First-principles data

We ran PBEsol on HSE06 geometries on the Li_Al-S_N complex in w-AlN (charge +1, spin 1, about Cs symmetry, nucleus: Li with 4 N at 1.87 to 2.34 Å, 1 S at 2.27 Å and 1 Al at 2.55 Å, part of the defect, 2.1 Å from the atom with the most spin) and found that its a_iso(⁷Li) is 12.9 MHz, its anisotropic ⁷Li hyperfine constant b (A∥ = a + 2b) is 1.47 MHz, its ⁷Li quadrupolar coupling constant CQ is 0.29 MHz and its local spin population from Voronoi analysis is 0.054 electrons.
When the N_O-Li_i complex in alpha-quartz O2Si (charge +1, spin 1/2, about C1 symmetry, nucleus: Li with 3 O at 1.94 to 1.98 Å, 1 N at 2.00 Å and 2 Si at 2.58 Å, part of the defect, 2.0 Å from the atom with the most spin) is calculated with DD-PBE0 on HSE06 geometries, the a_iso(⁷Li) is -3.79 MHz, the anisotropic ⁷Li hyperfine constant b (A∥ = a + 2b) is 2.68 MHz, the ⁷Li quadrupolar coupling constant CQ is -0.09 MHz and the local spin population from Voronoi analysis is 0.002 electrons.
We ran r2SCAN on HSE06 geometries on Li on Ga's site next to Mg on Ga's site in wurtzite GaN (P63mc) (charge -1, spin 1, about Cs symmetry, nucleus: Li with 4 N at 1.93 to 2.27 Å, part of the defect, 2.19 Å from the atom with the most spin) and found that its a_iso(⁷Li) is -7.41 MHz, its anisotropic ⁷Li hyperfine constant b (A∥ = a + 2b) is -1.49 MHz, its ⁷Li quadrupolar coupling constant CQ is 0.35 MHz and its local spin population from Voronoi analysis is 0.055 electrons.
When the Ga_Mg-Li_Mg complex in rock-salt MgO (charge +1, spin 1/2, about Cs symmetry, nucleus: Li with 6 O at 1.96 to 2.31 Å, part of the defect, 2.31 Å from the atom with the most spin) is calculated with HSE (remark: HSE06, which gave the structure, may spread the hole too far), the a_iso(⁷Li) is -5.54 MHz, the anisotropic ⁷Li hyperfine constant b (A∥ = a + 2b) is 1.93 MHz, the ⁷Li quadrupolar coupling constant CQ is -0.06 MHz, the local spin population from Voronoi analysis is -0.001 electrons, the l = 0 projected spin population in the atom's PAW sphere is -0.001 electrons and the p-orbital spin population in the atom's PAW sphere is -0.001 electrons.
When the Y_Hf-Li_i complex in monoclinic HfO2 (No. 14) (charge +1, spin 1/2, about C1 symmetry, nucleus: Li with 5 O at 1.80 to 2.19 Å and 3 Hf at 2.43 to 2.81 Å, part of the defect, 5.15 Å from the atom with the most spin) is calculated with PBEsol on HSE06 geometries (remark: a lower, rearranged state exists), the a_iso(⁷Li) is -0.06 MHz, the anisotropic ⁷Li hyperfine constant b (A∥ = a + 2b) is 0.14 MHz, the ⁷Li quadrupolar coupling constant CQ is 0.21 MHz and the local spin population from Voronoi analysis is 0.000 electrons.
When the Li_Zn-Na_Zn complex in B4 OZn (charge -1, spin 1/2, about C1 symmetry, nucleus: Li with 4 O at 1.92 to 2.04 Å, part of the defect, 2.04 Å from the atom with the most spin) is calculated with DD-PBE0 on HSE06 geometries, the a_iso(⁷Li) is -3.46 MHz, the anisotropic ⁷Li hyperfine constant b (A∥ = a + 2b) is 2.67 MHz, the ⁷Li quadrupolar coupling constant CQ is -0.19 MHz and the local spin population from Voronoi analysis is -0.003 electrons.
When Cl on O's site next to Li on Ga's site in beta-Ga2O3 (C2/m) (charge 0, spin 1/2, on the Ga site with 4 O at a mean 1.84 Å and the O site with 3 Ga at a mean 1.91 Å, about C1 symmetry, nucleus: Li with 3 O at 1.78 to 1.88 Å and 1 Cl at 2.27 Å, part of the defect, 1.88 Å from the atom with the most spin) is calculated with PBEsol on HSE06 geometries, the a_iso(⁷Li) is -2.70 MHz, the anisotropic ⁷Li hyperfine constant b (A∥ = a + 2b) is 2.06 MHz and the local spin population from Voronoi analysis is -0.003 electrons.